optB88-vdW//rev-vdW-DF2 predicts that the bond scission step Co(CH₂CHCH₂)(CO)₃* → Co(CH₂CHCH)(CO)₃* + H* on the Co/Si-terminated (100) facet of CoSi decorated with Co adatoms at 20.5 nm⁻² (1.56 nm² cell) (remark: the same calculation in rev-vdW-DF2 missed its lab check on clean surfaces' barriers; the clean surface was searched harder than the layer; DFT didn't follow the whole path; the clean surface's value is doubtful; it binds differently on the clean surface) has a ΔETS relative to the clean surface (gas-phase reference for both) of -1.53 eV.